Task: estimate the DFT-PBEsol result for Mg₂CdZnO₄ (Pm, #6) ((001)-plane biaxial strain: +1%) (remark: doubtful).
Answer: mean high-frequency relative permittivity 4.205 and n∞ (orientational average) 2.051